1. CoPd<sub>3</sub> in R-3m, pressure: 10 GPa: DFT (LDA) magnetization M 0.70 μB/atom; vs experiment: CoPd3 (phase not stated) at ambient pressure: saturation moment per atom 0.85 μB (extrapolated to 0 K and infinite field, magnetic induction)
2. CsK<sub>2</sub>OCl in P4/mbm: GAM volume per atom 31.7 Å3/atom